DFT results

trigonal LiCuAl (P-3m1) by r²SCAN => shear modulus 39.5 GPa, Young's modulus (Y) 99.9 GPa
Fe2NiRu (Fm-3m) by r²SCAN => magnetic moment per atom 0.00 μB per atom
SmTaO4 (C2/c), (010) surface, against: SiC by r²SCAN (remark: 4f levels left out) => E_vac − E_VBM (semilocal DFT) 7.59 eV, electron affinity χ from a semilocal functional 2.99 eV
monoclinic SrLaMgTaO6(11-2) surface (P21) by r²SCAN => E_surf 1.48 J/m^2
rhombohedral Hf3CN (R3m) by r²SCAN => volumetric mass density 12.98 g/cc, decomposition energy ΔEd (compound minus competing phases) 18 meV per atom, E_coh per atom 7.56 eV/atom, DOS at EF 0.60 per eV per atom
CaMgBiI (P-3m1), gap: HSE06, wavelength: 589, thickness: 500 by r²SCAN+rVV10 with independent particles and HSE06's gap, at long wavelengths => independent-particle refractive index in the long-wavelength limit 2.67, long-wavelength birefringence in the independent-particle approximation 0.060
orthorhombic Rb4CaY2HfO8(001) surface (Cmce) by band alignment in G0W0 (on r²SCAN's bands) => ionisation potential of the most stable crystal face from one-shot GW 2.82 eV, electron affinity from one-shot GW -3.25 eV
trigonal V2W(01-11) surface (P-3m1) by r²SCAN => E_surf 2.92 J/m^2
KHC2O (P-1) by r²SCAN+rVV10 => formation energy from the elements -0.84 eV/atom
monoclinic KTlCS3 (Cc), B substitutional on C (BC) by the study of a defect (r²SCAN+rVV10, against HSE06's band edges, with one trapped carrier's self-interaction removed) => defect formation energy (DFE) with EF at the center of the band gap, under defect-favoring growth conditions -0.35 eV
Y3ScAl4O12 (Pm), (100) surface by r²SCAN => E_surf 1.70 J/m^2
monoclinic W2Pd (C2/m) by r²SCAN => magnetic moment per atom 0.00 μB per atom
orthorhombic IrCuGe2 (Pnnm) by r²SCAN => shear modulus 68 GPa, Young's modulus (Y) 178 GPa
triclinic Mg14Ge17N32 (P1) by r²SCAN => magnetic moment per atom 0.00 μB per atom
monoclinic Hg4Zr11N10 (C2/m) by r²SCAN (remark: with most of the surface rearranged) => elongation of the crystal's equilibrium form 1.08, ECS flatness 4.59, Wulff area fraction of the main facet family 72 %, weighted surface energy γ̄ (Wulff shape) 0.76 J/m^2, 5 nm particle formation energy -1.432 eV/atom, sphericity (Wulff construction) 0.61
U3As5S (Pmmn) by r²SCAN => maximum magnetic moment on an individual atom 2.12 μ_B, magnitude of the spin polarisation of the Fermi-level density of states 0.00 %